Computed values

AgVTe4 in C2/m by r²SCAN+rVV10 → net magnetization 0.00 μB per atom